Computed values

F grain-boundary diffusion in fcc Al along the Σ5 (210)[001] symmetric tilt boundary by r2SCAN (remark: this method missed its lab check) → E_seg relative to the most stable bulk Al site (negative = bound) -0.78 eV